Computed values

## Gd4Ni2Si2Bi in Pnma
DFT (r2SCAN) results
site magnetic moment (max.): 7.20 μ_B
magnetisation μ_0M: 1.71 T
unsigned degree of spin polarisation at E_F: 86 %
energy gain of the FM state over the most stable alternative spin configuration: 7 meV per magnetic atom

## RuMgO₄ in P2/c
DFT (r2SCAN) results
site magnetic moment (max.): 0.83 μ_B
magnetisation μ_0M: 0.00 T
energy gain of the FM state over the most stable alternative spin configuration: -53 meV per magnetic atom

## Ni₁₅CrSb₄ in P2₁/m
DFT (r2SCAN) results
site magnetic moment (max.): 2.82 μ_B
magnetisation μ_0M: 0.00 T
unsigned degree of spin polarisation at E_F: 0.00 %
energy gain of the FM state over the most stable alternative spin configuration: -25 meV per magnetic atom

## FeZnGe₂O₆ in C2/c
r²SCAN+U results
site magnetic moment (max.): 3.48 μ_B
magnetisation μ_0M: 0.00 T
energy gain of the FM state over the most stable alternative spin configuration: -2 meV per magnetic atom

## Ga₂Fe₆B in P6̄2m
DFT (r2SCAN) results
site magnetic moment (max.): 2.70 μ_B
magnetisation μ_0M: 1.68 T
unsigned degree of spin polarisation at E_F: 71 %
energy gain of the FM state over the most stable alternative spin configuration: 42 meV per magnetic atom

## Ir₂MgGd₂ in P4/mbm
DFT (r2SCAN) results
site magnetic moment (max.): 7.03 μ_B
magnetisation μ_0M: 0.00 T
unsigned degree of spin polarisation at E_F: 0.00 %
energy gain of the FM state over the most stable alternative spin configuration: -6 meV per magnetic atom

## NiMg₃O₄ in R3̄m
r²SCAN+U results
remark: the magnetic order is undecided
site magnetic moment (max.): 1.69 μ_B
magnetisation μ_0M: 0.31 T
energy gain of the FM state over the most stable alternative spin configuration: 0.0 meV per magnetic atom

## Pd₄EuPr in F4̄3m
DFT (r2SCAN) results
remark: 4f moments left out
site magnetic moment (max.): 6.83 μ_B
magnetisation μ_0M: 0.71 T
unsigned degree of spin polarisation at E_F: 0.00 %
energy gain of the FM state over the most stable alternative spin configuration: 4 meV per magnetic atom

## Ti2V2Co in I4/mmm
r²SCAN+rVV10 results
site magnetic moment (max.): 1.17 μ_B
magnetisation μ_0M: 0.00 T
unsigned degree of spin polarisation at E_F: 0.00 %
energy gain of the FM state over the most stable alternative spin configuration: -4 meV per magnetic atom

## Sn₃Zr₁₂CuO₃₂ in I4̄3m
DFT (r2SCAN) results
site magnetic moment (max.): 1.05 μ_B
magnetisation μ_0M: 0.00 T
energy gain of the FM state over the most stable alternative spin configuration: -9 meV per magnetic atom

## Ca₁₆GeV₁₅O₄₈ in P1̄
r²SCAN+U results
remark: the magnetic order is undecided
site magnetic moment (max.): 0.84 μ_B
magnetisation μ_0M: 0.20 T
energy gain of the FM state over the most stable alternative spin configuration: 0.0 meV per magnetic atom

## V₂HfO₆ in Pbcn
r²SCAN+U results
site magnetic moment (max.): 0.78 μ_B
magnetisation μ_0M: 0.25 T
energy gain of the FM state over the most stable alternative spin configuration: 1 meV per magnetic atom

## Sr2CuN2 in I4/mmm
r²SCAN+rVV10 results
remark: the magnetic order is undecided
site magnetic moment (max.): 0.27 μ_B
magnetisation μ_0M: 0.00 T
unsigned degree of spin polarisation at E_F: 0.00 %
energy gain of the FM state over the most stable alternative spin configuration: -3 meV per magnetic atom

## InBa₂ in Pnma
r²SCAN+rVV10 results
remark: the magnetic order is undecided
site magnetic moment (max.): 0.09 μ_B
magnetisation μ_0M: 0.03 T
unsigned degree of spin polarisation at E_F: 12 %

## TiCrAs in P-62m
DFT (r2SCAN) results
site magnetic moment (max.): 2.54 μ_B
magnetisation μ_0M: 0.54 T
unsigned degree of spin polarisation at E_F: 50 %
energy gain of the FM state over the most stable alternative spin configuration: 90 meV per magnetic atom

## UCr₂O₆ in P3̄1m
DFT (r2SCAN) results
site magnetic moment (max.): 2.29 μ_B
magnetisation μ_0M: 0.00 T
energy gain of the FM state over the most stable alternative spin configuration: -50 meV per magnetic atom